Computed values

* monoclinic (P21/c) HfO2 with Al on 12.5% of the cation sites and compensating vacancies on 3.12% of the O sites, with the dopants clustered on neighbouring sites, unstrained Hf28Al4O62 supercell: r²SCAN+rVV10 Bader charge of Al (average) 2.59 e, Bader charge of Hf (average) 2.71 e, Bader charge of O (average) -1.39 e
* molybdenum oxytetrafluoride (MoOF4) (P2_1/c, #14): rev-vdW-DF2 (remark: has imaginary modes; on a k-mesh that can miss the band edges) calculated bandgap energy 3.81 eV